{"formula": "NbVP", "sg": "P31m", "case": "molybdenum-for-vanadium substitution, 1 of 9 replaced", "xc": "r2SCAN+rVV10", "density of states within about 0.4 eV of the Fermi energy [states/eV per atom]": 0.518}
{"formula": "Y2NiZn7", "sg": "P-4m2", "case": "neutral nickel-on-zinc antisite defect (site 1 of 5), cell size N_atoms = 30", "xc": "hybrid DFT (HSE06)", "density of states within about 0.4 eV of the Fermi energy [states/eV per atom]": 0.474}
{"formula": "CsCu4S3", "sg": "P4/mmm", "case": "manganese-for-copper substitution, 1 of 16 replaced", "xc": "SOGGA", "density of states within about 0.4 eV of the Fermi energy [states/eV per atom]": 0.455, "spin polarization P close to the Fermi level [%]": 16.59, "net μ_spin per cell [Bohr magnetons]": 3.978, "largest local spin magnetic moment μ_spin [Bohr magnetons]": 3.732}
{"formula": "TaV3Cr2Co2", "sg": "I4mm", "xc": "DFT (PBEsol)", "density of states within about 0.4 eV of the Fermi energy [states/eV per atom]": 1.006, "spin polarization P close to the Fermi level [%]": 14.28, "Hill shear modulus [GPa]": 70.75, "VRH-averaged elastic modulus E [GPa]": 192.3, "largest local spin magnetic moment μ_spin [Bohr magnetons]": 0.719, "mixing energy relative to Ta2CrCo and V2CrCo in the P4/mmm structure [meV/atom]": 27.63}
{"formula": "TiWCoPt", "sg": "Pmmm", "case": "tantalum-for-titanium substitution, 1 of 8 replaced", "xc": "DFT (PBEsol)", "density of states within about 0.4 eV of the Fermi energy [states/eV per atom]": 0.851}
{"formula": "ZnIn2", "sg": "Fm-3m", "case": "thallium-for-indium substitution, 1 of 16 replaced", "xc": "BLYP", "remark": "doubtful", "density of states within about 0.4 eV of the Fermi energy [states/eV per atom]": 0.333}
{"formula": "Zr10AlSn5", "sg": "C2/m", "case": "dopants close together", "xc": "DFT (r2SCAN)", "density of states within about 0.4 eV of the Fermi energy [states/eV per atom]": 0.567, "pair interaction energy E_int (negative values indicate attraction) [eV]": -0.013}
{"formula": "Pd2Al", "sg": "Pnma", "case": "molybdenum-for-palladium substitution (site 2 of 2), 12.5% Mo doping", "xc": "MS-B86bl", "density of states within about 0.4 eV of the Fermi energy [states/eV per atom]": 0.542}
{"formula": "Zr6RuBi2", "sg": "P31m", "case": "Hf substituting for Zr (14-fold site), 1 in 18", "xc": "OFR2", "density of states within about 0.4 eV of the Fermi energy [states/eV per atom]": 0.908}
{"formula": "Ta4ZnGaC2", "sg": "P-6m2", "case": "cadmium-for-gallium substitution, 1 of 4 replaced", "xc": "DFT (PBEsol)", "density of states within about 0.4 eV of the Fermi energy [states/eV per atom]": 0.346}
{"formula": "HfNbTi2O8", "sg": "Pmm2", "case": "neutral missing titanium atom (site 2 of 2), cell size N_atoms = 24", "xc": "DFT (PBEsol)", "density of states within about 0.4 eV of the Fermi energy [states/eV per atom]": 0.001}
{"formula": "Sr3Cu2O5", "sg": "Immm", "xc": "DFT (LDA)", "density of states within about 0.4 eV of the Fermi energy [states/eV per atom]": 0.198}
{"formula": "NbIr3", "sg": "Pm-3m", "case": "cobalt-for-iridium substitution, 8.33% Co doping", "xc": "MS-B86bl", "density of states within about 0.4 eV of the Fermi energy [states/eV per atom]": 0.425}
{"formula": "Y3SeS2", "sg": "P-3m1", "case": "neutral nitrogen interstitial, cell size N_atoms = 24", "xc": "DFT (PBEsol)", "density of states within about 0.4 eV of the Fermi energy [states/eV per atom]": 0.386}
{"formula": "CoAl3", "sg": "P-3m1", "xc": "hybrid DFT (HSE06)", "remark": "doubtful: the run may have ended in a false, metastable or unconverged electronic or spin state", "density of states within about 0.4 eV of the Fermi energy [states/eV per atom]": 0.334, "spin polarization P close to the Fermi level [%]": -10.46, "largest local spin magnetic moment μ_spin [Bohr magnetons]": 1.427}
{"formula": "Ca2BiAs", "sg": "P4/mmm", "xc": "DFT (PBEsol)", "density of states within about 0.4 eV of the Fermi energy [states/eV per atom]": 0.416}